RaSO4 (Pnma)
functional: r2SCAN meta-GGA
mean Bader charge (Ra): 1.76 e
mean Bader charge (S): 4.06 e
mean Bader charge (O): -1.46 e

beta-MnNi
functional: r2SCAN meta-GGA
mean Bader charge (Mn): 0.59 e
mean Bader charge (Ni): -0.59 e

VMoPt2 (Cmmm)
functional: r2SCAN meta-GGA
mean Bader charge (V): 1.13 e
mean Bader charge (Mo): 0.75 e
mean Bader charge (Pt): -0.94 e

PuBe13 (Fm-3c, no. 226)
functional: r2SCAN meta-GGA
mean Bader charge (Pu): 1.21 e
mean Bader charge (Be): -0.09 e

Sr3Ag4In4 (Immm)
functional: r2SCAN meta-GGA
mean Bader charge (Sr): 1.39 e
mean Bader charge (Ag): -0.80 e
mean Bader charge (In): -0.25 e

ZrPd5Zn (P4/mmm, no. 123)
functional: r2SCAN meta-GGA
mean Bader charge (Zr): 1.83 e
mean Bader charge (Pd): -0.45 e
mean Bader charge (Zn): 0.43 e

HgCd5O6 (C2/m, no. 12)
functional: r2SCAN meta-GGA
mean Bader charge (Hg): 0.95 e
mean Bader charge (Cd): 1.26 e
mean Bader charge (O): -1.21 e

ScMg2Zr2 (I4/mmm, no. 139)
functional: r2SCAN meta-GGA
mean Bader charge (Sc): 1.08 e
mean Bader charge (Mg): 0.73 e
mean Bader charge (Zr): -1.27 e

Ca4InO5 (I4/m, no. 87)
functional: r2SCAN meta-GGA
mean Bader charge (Ca): 1.54 e
mean Bader charge (In): 1.19 e
mean Bader charge (O): -1.47 e

VPt2Al4 (R-3m, no. 166)
functional: r2SCAN meta-GGA
mean Bader charge (V): 0.70 e
mean Bader charge (Pt): -4.14 e
mean Bader charge (Al): 1.89 e

Ca4Nb2O9 (P-1, no. 2)
functional: r2SCAN meta-GGA
mean Bader charge (Ca): 1.59 e
mean Bader charge (Nb): 2.82 e
mean Bader charge (O): -1.34 e

Na2LiPuBr6 (R3, no. 146)
functional: r²SCAN+U
mean Bader charge (Na): 0.88 e
mean Bader charge (Li): 0.92 e
mean Bader charge (Pu): 1.95 e
mean Bader charge (Br): -0.77 e

TaNiZn (P-62m, no. 189)
functional: r2SCAN meta-GGA
mean Bader charge (Ta): 0.98 e
mean Bader charge (Ni): -0.78 e
mean Bader charge (Zn): -0.20 e

ZrSn (Pnma)
functional: r2SCAN meta-GGA
mean Bader charge (Zr): 1.25 e
mean Bader charge (Sn): -1.25 e

K2LiSrCl5 (Cmc21)
functional: r²SCAN+rVV10
mean Bader charge (K): 0.86 e
mean Bader charge (Li): 0.90 e
mean Bader charge (Sr): 1.61 e
mean Bader charge (Cl): -0.85 e

Rh3GeB (P4/mbm)
functional: r2SCAN meta-GGA
mean Bader charge (Rh): -0.21 e
mean Bader charge (Ge): 0.52 e
mean Bader charge (B): 0.10 e

BaSr3P2Br2 (Cm, no. 8)
functional: r²SCAN+rVV10
mean Bader charge (Ba): 1.35 e
mean Bader charge (Sr): 1.46 e
mean Bader charge (P): -2.00 e
mean Bader charge (Br): -0.87 e

GaHf4Se8 (R-3m, no. 166)
functional: r²SCAN+rVV10
mean Bader charge (Ga): 0.70 e
mean Bader charge (Hf): 2.01 e
mean Bader charge (Se): -1.09 e

La3Cu2Ga7 (R-3m, no. 166)
functional: r2SCAN meta-GGA
mean Bader charge (La): 1.25 e
mean Bader charge (Cu): -0.39 e
mean Bader charge (Ga): -0.43 e

Ag5Au2Sn (Pbam, no. 55)
functional: r2SCAN meta-GGA
mean Bader charge (Ag): 0.08 e
mean Bader charge (Au): -0.47 e
mean Bader charge (Sn): 0.54 e

Cs2KMgF6 (Fm-3m)
functional: r2SCAN meta-GGA
mean Bader charge (Cs): 0.92 e
mean Bader charge (K): 0.88 e
mean Bader charge (Mg): 1.79 e
mean Bader charge (F): -0.75 e

La5Ni5Zn2 (C2/m, no. 12)
functional: r2SCAN meta-GGA
mean Bader charge (La): 1.19 e
mean Bader charge (Ni): -1.02 e
mean Bader charge (Zn): -0.44 e

Sr3Pt3Ge (C2/m, no. 12)
functional: r2SCAN meta-GGA
mean Bader charge (Sr): 1.35 e
mean Bader charge (Pt): -1.40 e
mean Bader charge (Ge): 0.15 e

Pd5Pt3 (I-4m2)
functional: r2SCAN meta-GGA
mean Bader charge (Pd): 0.09 e
mean Bader charge (Pt): -0.16 e

MgZrPtCu (F-43m, no. 216)
functional: r2SCAN meta-GGA
mean Bader charge (Mg): 1.59 e
mean Bader charge (Zr): 1.66 e
mean Bader charge (Pt): -2.36 e
mean Bader charge (Cu): -0.88 e

ZrCoPdZn (F-43m, no. 216)
functional: r2SCAN meta-GGA
mean Bader charge (Zr): 1.60 e
mean Bader charge (Co): -0.48 e
mean Bader charge (Pd): -1.16 e
mean Bader charge (Zn): 0.04 e

Li4CrO4 (Cmcm, no. 63)
functional: r²SCAN+U
mean Bader charge (Li): 0.89 e
mean Bader charge (Cr): 1.97 e
mean Bader charge (O): -1.38 e

Pd3Ge4 (R-3m, no. 166)
functional: r2SCAN meta-GGA
mean Bader charge (Pd): -0.45 e
mean Bader charge (Ge): 0.34 e

Ba12Pt5In (C2/m, no. 12)
functional: r²SCAN+rVV10
mean Bader charge (Ba): 0.87 e
mean Bader charge (Pt): -1.75 e
mean Bader charge (In): -1.72 e

Zr5Ru4Zn (P4/mmm, no. 123)
functional: r2SCAN meta-GGA
mean Bader charge (Zr): 1.49 e
mean Bader charge (Ru): -1.59 e
mean Bader charge (Zn): -1.06 e

Rh2AuSn2 (P4/mbm, no. 127)
functional: r2SCAN meta-GGA
mean Bader charge (Rh): -0.61 e
mean Bader charge (Au): -0.34 e
mean Bader charge (Sn): 0.78 e

YVRh2Bi2 (Pmn2_1, no. 31)
functional: r2SCAN meta-GGA
mean Bader charge (Y): 1.65 e
mean Bader charge (V): 1.16 e
mean Bader charge (Rh): -1.13 e
mean Bader charge (Bi): -0.27 e